{"compound": "Li2NbBiO6", "space_group": "R-3", "method": "HSE06", "formation enthalpy [eV atom⁻¹]": -1.88}
{"compound": "Au3P2", "space_group": "P-4m2", "method": "MACE-MPA-0 (machine-learned potential)", "formation enthalpy [eV atom⁻¹]": 0.24}
{"compound": "TaVSi2As2", "space_group": "P4mm, no. 99", "method": "AM05", "formation enthalpy [eV atom⁻¹]": -0.57}
{"compound": "MgSn5Te6", "space_group": "C2/m", "method": "r²SCAN", "formation enthalpy [eV atom⁻¹]": -0.37}
{"compound": "Ti2Mo2N3", "space_group": "C2/m, no. 12", "method": "MACE-MPA-0 (machine-learned potential)", "formation enthalpy [eV atom⁻¹]": -1.02}
{"compound": "ScHf5", "space_group": "P-62m, no. 189", "method": "PET-MAD-S 1.6 (machine-learned potential)", "formation enthalpy [eV atom⁻¹]": -0.01}
{"compound": "ordered Sn2Te0.5S2.5", "space_group": "Cm, no. 8", "method": "rVV10", "formation enthalpy [eV atom⁻¹]": -0.45}
{"compound": "Fr2PI5", "space_group": "I4mm, no. 107", "method": "PET-MAD-S 1.6 (machine-learned potential)", "formation enthalpy [eV atom⁻¹]": -1.08}
{"compound": "Pd7Fe", "space_group": "Fm-3m, no. 225", "method": "HSE06", "formation enthalpy [eV atom⁻¹]": -0.21}
{"compound": "Zr2N", "space_group": "Pnnm, no. 58", "method": "rSCAN", "remark": "doubtful: it includes the strain energy of another functional's geometry", "formation enthalpy [eV atom⁻¹]": -1.43}
{"compound": "ordered HgSe0.75S0.25", "space_group": "Amm2, no. 38", "method": "r²SCAN", "formation enthalpy [eV atom⁻¹]": -0.21}
{"compound": "ZrNb3C3", "space_group": "R3m, no. 160", "method": "N12", "formation enthalpy [eV atom⁻¹]": -0.60}